DFT results

crystal	space group	functional	ΔE<sub>f</sub> [eV per atom]
CsSc2OTeSe	P4mm	r2SCAN	-2.18